Simulation summary

formula  symmetry  case  method  smallest-magnitude principal value of the ¹⁷O hyperfine tensor [MHz]  principal component of A(¹⁷O) with the second-largest magnitude [MHz]  ¹⁷O principal hyperfine coupling constant (largest in magnitude) [MHz]  core correction A_1c to the ¹⁷O Fermi-contact hyperfine coupling [MHz]
monoclinic hafnium(IV) oxide  P2₁/c  complex formed by a S substitutional on O and a Ti substitutional on Hf (S(O)–Ti(Hf)), charge -1, spin 1/2, on the O site with 3 Hf at a mean 2.08 Å, about C1 symmetry, nucleus: O with 1 Ti at 1.91 Å and 2 Hf at 2.03 to 2.12 Å, 1.91 Å from the atom with the most spin  HSE06  4.30  4.92  5.65  -1.61